Computed values

When the band of the Mo-O stretch of O bonded to Mo and Si (mixed with the Si-O stretch of O bonded to Mo and Si; bend of OH bonded to Si; one mode per cell) at the reacting site before the step O-MoCl4* + BEt3 → O-MoEtCl3* + BEt2Cl (earlier: MoCl5 binds at O-H and loses Cl as HCl) on α-cristobalite SiO2(101) with 4.9 single silanols per nm² (1.6 nm² cell) is calculated with r2SCAN+rVV10 (remark: not checked against measurements), the infrared intensity (per cell, field normal to the surface) is 310 km/mol.